DFT results

## Ba4SeS5 (Cm)
r2SCAN results
lattice parameter a: 8.913 Å
lattice parameter b: 8.298 Å
length of lattice vector c: 8.190 Å
D_calc: 4.324 g/cm³
average nearest-neighbor distance: 2.755 Å
interaxial angle β in the conventional cell: 90.62 degrees

## Sr3In (P4/mmm)
PBEsol results
K0: 18 GPa

## 1T-hafnium disulphide, at 2 GPa
MN12-SX results
calculated Eg^dir: 2.800 eV

## BeZn3S4 (P-43m)
r2SCAN+D3(BJ)-ATM results
E_f: -1.08 eV atom⁻¹